## bare TiN(100), reaction MoO2Br2 → MoO2Br* + Br* at a full inhibitor layer of acetylacetone (enol) (bound by Hacac → C5H7O2* + ½ H2; 3.4 per nm²), less one molecule per cell,, 1.78 nm² cell, gas at 10 Pa
transition-state theory on r²SCAN+rVV10 results
remark: not checked against measurements; from a constrained structure, not a true saddle; the top may be a constrained point on the way into the layer; with estimated vibrations
log10 of the reverse rate constant in s⁻¹ at 400 °C: -13.0
log10 of the fraction of impinging molecules that react at 400 °C: 0.0

## MoCl₅ on a (2×1)-O overlayer at threefold hollows on W(110), θ_O = 1/2 ML, coverage 0.88 per nm², intact
r²SCAN+rVV10 results
remark: at best metastable, as a reacted form is lower in r2SCAN+rVV10
surface deformation energy: 0.16 eV
adsorbate distortion energy: 0.72 eV
interaction energy of adsorbate and substrate frozen in their adsorbed geometries: -3.32 eV
non-local van der Waals contribution to the adsorption energy: -0.62 eV
zero-point energy change upon adsorption (ΔZPE): 0.01 eV
largest harmonic wavenumber of the adsorbed species: 431 cm⁻¹

## Si_ad on Pd/Si-terminated Pd₂Si(101̄0) (Fe₂P prototype), ideal cut, lowest-energy termination
PBEsol results
remark: not checked against measurements; the crystal distorts easily, so it may depend on the cell
E_f^eff at 300 °C (relative to stoichiometric bulk): 0.79 eV

## B on the Hf sublattice at the 180° domain boundary on (010) in polar orthorhombic Hf₀.₅Zr₀.₅O₂ (Pca2_1, No. 29), with the tetragonal pattern reversed and the polar layers in register, which is locally Pbca, cations ordered in planes that alternate along c, charge -1, defect at (0, 0, 0) of the non-polar parent's cell, one defect per 53 Å² of wall, wall moving with oxygen crossing the cation plane
LDA on r²SCAN+rVV10 geometries results
remark: not checked against measurements; an upper bound; uncorrected for its images' field, which can attract the wall
energy barrier for the DW to step through the point defect, easy direction of motion: 2.045 eV
activation energy for the domain wall to step through the defect (harder direction): 2.081 eV
highest overall energy barrier for domain-wall motion past the defect in the easier direction: 2.103 eV
highest overall energy barrier for domain-wall motion past the defect in the harder direction: 2.107 eV

## wurtzite BeO (P63mc), B on Be's site, in its lowest form at each charge
HSE06 results
remark: not checked against measurements
thermodynamic transition level ε(+1/-1) relative to the valence band maximum at a hydrostatic volumetric strain of -1.5%: 7.520 eV
thermodynamic transition level ε(+1/-1) relative to the valence band maximum at a hydrostatic volumetric strain of +1.5%: 7.355 eV
defect level E(+1/-1) − E_v, (001) biaxial strain of -2%: 7.608 eV
defect level E(+1/-1) − E_v, (001) biaxial strain of +2%: 7.136 eV
ε(+1/-1) − E_VBM for the lowest-energy orientation under [100] uniaxial stress at -1% strain: 7.442 eV
ε(+1/-1) − E_VBM for the lowest-energy orientation under [100] uniaxial stress at +1% strain: 7.362 eV

## Cu, averaged over orientations, single crystal with fully diffuse surfaces
PBEsol + a Boltzmann size-effect model results
ρ_film (5 nm, 295 K): 6.97 micro-ohm cm
ρ_film (10 nm, 295 K): 4.53 micro-ohm cm
ρ_film (20 nm, 295 K): 3.15 micro-ohm cm
ρ_film (50 nm, 295 K): 2.23 micro-ohm cm

## reaction Ru(CH2CHCHCH2)(PhEt)* → Ru(CH2CHCHCH2)* + PhEt* on Ru(0001) precovered with 1.3 PhEt per nm², 1.59 nm² cell, PhEt: ethylbenzene
r²SCAN+rVV10//rev-vdW-DF2 results
remark: the same calculation in rev-vdW-DF2 missed its lab check on clean surfaces' barriers; the clean surface was searched harder than the layer; an earlier saddle may be higher
ΔΔE_TS (covered − clean, each vs. gas phase): 0.92 eV

## an extra O atom in amorphous Ta50N32O18, in one cell, at the most stable site, with nearby atoms Ta 2.04, Ta 2.14, Ta 2.15, Ta 2.28 Å away
r2SCAN results
remark: a learned potential made the glass
Bader charge Q_B of oxygen: -1.28 e
approximate partial volume of O: -1.9 Å³
max. displacement u_max of the host atoms (reached by Ta): 0.80 Å

## the gas-phase dissociation SiHFBrI → SiHFBr + I
r²SCAN-D4//ωB97X-D3(BJ) results
remark: not checked against measurements
0 K bond dissociation energy: 3.12 eV

## reaction 5 Ni(CH2CHCH2)2(g) + 3/2 [AlCl3]2(g) → Ni5Al3(s) + 11/2 C2H4(g) + 19/2 C2H2(g) + 9 HCl(g)
CCSD(T) with measured sublimation enthalpies and rev-vdW-DF2's formation energy of the solid results
change in enthalpy on reaction, ΔH, at 298 K: 23.50 eV

## the reaction chain-C6* → CCCCC* + C* on Rh(211), chain-C6: a chain of bare carbon atoms
RPBE//rev-vdW-DF2 results
E_a from the adsorbed reactant: 1.12 eV

## alpha-cristobalite SiO₂ (101) surface carrying 4.9 × 10¹⁴ single silanols/cm², band of the bend of OH bonded to In and Si (one mode per cell) at the reacting site after the step O-H* + InMe3 → O-InMe2* + CH4, 1.6 nm² cell
PBEsol results
remark: such values missed their lab check in r2SCAN+rVV10; the product may have lower forms
band position (harmonic approximation): 1078 cm⁻¹